First-principles data

formula, space group, functional, magnetization M [μB/atom]
willemite-II trisilicon tetranitride, I-43d, r²SCAN, 0.0
LiMg4S4Cl, I4/mmm, r²SCAN+rVV10, 0.0
Ba3 S5 Sn1, I4/mcm, r²SCAN, 0.0
O14 Te12 Th13, P4/nmm, r²SCAN+rVV10, 0.0
Y4CoAu3Pb4, P-43m, r²SCAN, 0.1
Ag2 Ca3, R-3, BEEF-vdW, 0.0
HgSiI2, Pmma, HSE06+D3, 0.0
BaSnGe3O9, P-6c2, r²SCAN, 0.0